Computed values

Calculations on Ti_Sc (next to 3 As, 1 Ge and 2 Se) in As2GeSc4Se (P2/m, monoclinic) (12.5% Ti doping) with r2SCAN meta-GGA yield a lattice constant a of 6.653 Å, a lattice constant b of 3.845 Å, a lattice constant c of 6.680 Å, a mean distance from the doped site to its 6 nearest neighbours of 2.676 Å and a change in volume per atom of -2.097 %.

Calculations on the Ba-Mg-Ag compound BaMg2Ag4 (I4/mmm, tetragonal) with r2SCAN-L yield a density of states within about 0.4 eV of the Fermi level of 0.388 states/eV per atom.

Calculations on Al_In in Bi2Te3-type indium(III) telluride (1-in-14 replacement) with HSE06+D3(BJ) yield a density of states within about 0.4 eV of the Fermi level of 0.192 states/eV per atom.

With HISS, we obtain for the (110) surface of Mg-Ta-Ir-Zn compound MgTaIrZn (F-43m, cubic) (17.7 Å slab) a work function of 4.4 eV.

With DFT-LDA, we obtain for the niobium cobalt telluride NbCoTe2 (P3m1, trigonal) a mean electron effective mass of 0.74 m_e.

Calculations on the (10-10) surface of titanium silicide Ti5Si (R32, rhombohedral) (8.6 Å slab) with DFT-LDA yield a calculated band gap of 0.0 eV.

With PET-MAD-S 1.6 (machine-learned potential), we obtain for the (10-10) surface of Ca-Pd-Ga-Al compound CaPd4Ga2Al (R-3m, rhombohedral) (6.2 Å slab) a surface energy of 1.4 J/m2.

With AM05, we obtain for the silver aluminum fluoride Ag2AlF5 (Immm, orthorhombic) (remark: doubtful: it includes the strain energy of another functional's geometry) a formation energy of -2.2 eV/atom.

Calculations on V_Ga⁰ (site 2 of 2) in cesium gallium selenide CsGaSe2 (C2, monoclinic) (relative to the pure elements, supercell of 32 atoms) with DFT (PBEsol) yield a formation energy of 3.7 eV.

Measurements on AuSn4 (η, PtSn4 type, Aea2) find a formation enthalpy of -39.5 kJ/mol. Calculations on η-AuSn4 (Ccce) with HSE06 hybrid DFT (remark: doubtful: it includes the strain energy of another functional's geometry) yield a formation energy of 0.0 eV/atom.

Calculations on the (100) surface of barium vanadium nitride BaVN3 (Cmcm, orthorhombic) (8.5 Å slab) with DFT (PBEsol) yield a density of states within about 0.2 eV of the Fermi level of 0.417 states/eV per atom and a spin polarisation near the Fermi level of 21.92 %.

Calculations on Sb_Bi in Pt-In-Bi compound Pt9In2Bi (P4/mmm, tetragonal) (1-in-4 replacement) with r2SCAN+SOC yield a density of states within about 0.4 eV of the Fermi level of 0.454 states/eV per atom.

Calculations on V_O⁰ (site 1 of 3) in ferrous pyrophosphate (C2/m, monoclinic) (33 atoms/cell) with SCAN0 (remark: doubtful) yield a calculated widest gap near the Fermi level of 4.897 eV.

Calculations on V_Se⁰ (site 5 of 5) in Hf3Se5Sn2Te5 (P1, triclinic) (30 atoms/cell) with optB88-vdW yield a density of states within about 0.4 eV of the Fermi level of 0.322 states/eV per atom.

With HSE06 hybrid DFT, we obtain for Cs3La3STe5 (Cm, monoclinic) a formation energy of -1.8 eV/atom.

With HISS+SOC, we obtain for the (110) surface of Ir-Zn-Al compound Ir2ZnAl (Fm-3m, cubic) (12.7 Å slab) (remark: doubtful) a density of states within about 0.2 eV of the Fermi level of 0.276 states/eV per atom.

With r2SCAN meta-GGA, we obtain for the zirconium titanium chromium nitride Zr2Ti2CrN5 (I4/mmm, tetragonal) a density of states within about 0.4 eV of the Fermi level of 0.374 states/eV per atom, a spin polarisation near the Fermi level of 7.01 % and a largest spin moment on one atom of 2.763 μB.

With HSEsol, we obtain for ZnGaNO (Pmc21) a calculated band gap of 2.7 eV.

Calculations on the (100) surface of Ti2RuSi2 (P4/mbm) (9.2 Å film) with HSE06 hybrid DFT (remark: doubtful: it includes the strain energy of another functional's geometry) yield a surface energy of 2.6 J/m2.

With r2SCAN+D3(BJ)-ATM, we obtain for S substituting for O (site 2 of 6) in Ca4LaB3O10 (Cm) (1 in 20) a substitution energy of 3.8 eV.

Calculations on P_i⁰ in molybdenum phosphide Mo2P3 (P-6m2, hexagonal) (35 atoms/cell) with r2SCAN meta-GGA (remark: doubtful: the result may have an error that comes from the set-up or the analysis) yield a largest shift of a host atom of 1.859 Å.

Calculations on a neutral H interstitial in UBiTe (P4/nmm) (24-atom cell) with HSEsol yield a net spin moment of the cell of 21.77 μB and a largest spin moment on one atom of 2.706 μB.

Calculations on a neutral Pt-on-Ni antisite (site 2 of 2) in FePtNi2 (I4/mmm) (48-atom cell, from the pure elements) with r2SCAN meta-GGA yield a formation energy of -0.1 eV.

With DFT (PBEsol), we obtain for B_i⁰ in Zr-Co-Al compound Zr2Co2Al (Immm, orthorhombic) (30 atoms/cell) a density of states within about 0.4 eV of the Fermi level of 0.847 states/eV per atom.

Calculations on V_Hf⁰ (site 1 of 3) in hafnium titanium niobium nitride Hf3TiNbN5 (R3m, rhombohedral) (40 atoms/cell) with r2SCAN meta-GGA yield a mean outward shift of the defect site's first shell of neighbours of 0.083 Å and a largest shift of a host atom of 0.118 Å.

With DFT (PBEsol), we obtain for the Y-Pt-Al compound YPt2Al (P6_3/mmc, hexagonal) a formation energy of -1.2 eV/atom.

Calculations on a neutral H interstitial in Mg2CdO3 (Cc) (36-atom cell, from the pure elements) with DFT (PBEsol) yield a formation energy of 0.7 eV.

Measurements on NaCrSe2 (R-3m) find an ordered moment of 2.3 μB (for Cr, neutron diffraction). With optB88-vdW, we obtain for the sodium chromium selenide NaCrSe2 (R3m, rhombohedral) a largest spin moment on one atom of 3.193 μB.

With DFT-LDA, we obtain for ordered InSe0.5S0.5 (P6_3mc, hexagonal) a hole mass (harmonic mean over directions) of 0.132 m_e.

Calculations on Ta substituting for W in K3HWOS4 (Pmn21) (1 in 4) with r2SCAN meta-GGA yield a net spin moment of the cell of 0.998 μB and a largest spin moment on one atom of 0.211 μB.

With DFT-LDA, we obtain for a (101) film of TaAs2 (about 10 Å thick) a calculated band gap of 0.0 eV.

Calculations on the titanium tantalum vanadium germanide TiTaV2Ge2 (P4mm, tetragonal) with HSE06 hybrid DFT yield a density of states within about 0.4 eV of the Fermi level of 0.318 states/eV per atom.